DFT results

Task: estimate the r2SCAN, harmonic result for monoclinic lithium stannate in C2/c, #15 (element: Li).
Answer: root-mean-square displacement of Li along one axis at 298 K by r2SCAN 0.155 Å

Task: estimate the r2SCAN, harmonic result for cubic lithium magnesium silicide Li2MgSi in P-43m, #215 (element: Li).
Answer: root-mean-square displacement of Li along one axis at 298 K by r2SCAN 0.153 Å